First-principles data

ωB97X-D3(BJ) predicts that the gas-phase oxidative-addition pathway from Rh(CH2CHCH2)(CO)2 + GeH4 to RhH(CH2CHCH2)(GeH3)(CO)2 has a q(Rh) (Hirshfeld, reactant 1) of 0.16 e, a reacting Ge-H bond distance in reactant 2 of 1.53 Å, a Ge-H Mayer BO (reacting bond, reactant 2) of 0.96 and a germanium partial charge in reactant 2 (Hirshfeld scheme) of 0.24 e.
ωB97X-D3(BJ) predicts that the gas-phase oxidative addition Rh(EtCp) + GeH4 → RhH(EtCp)(GeH3) has a q(Rh) (Hirshfeld, reactant 1) of 0.23 e, a reacting Ge-H bond distance in reactant 2 of 1.53 Å, a Ge-H Mayer BO (reacting bond, reactant 2) of 0.96 and a germanium partial charge in reactant 2 (Hirshfeld scheme) of 0.24 e.